Calculated properties

| crystal | space group | case | functional | remark | result |
|---|---|---|---|---|---|
| wurtzite zinc oxide | No. 186 | ($\mathrm{Li_{Zn}}$ + $\mathrm{N_{O}}$) complex | HSE06 | the host may rearrange around Li_Zn–N_O(+4); the host may rearrange around Li_Zn–N_O(+2) | transition level ε(+4/+2) measured from the VBM 0.42 eV; transition level ε(+4/+2) measured down from the CBM 2.11 eV |
| vanadium(V) oxide | No. 9 | $\mathrm{Si_{V}}$ center, 4a site at (0, 0.13, 0) | HSE06 | - | transition level ε(+1/0) measured from the VBM 0.53 eV; transition level ε(+1/0) measured down from the CBM 2.45 eV; transition level ε(0/-1) measured from the VBM 0.65 eV; transition level ε(0/-1) measured down from the CBM 2.32 eV |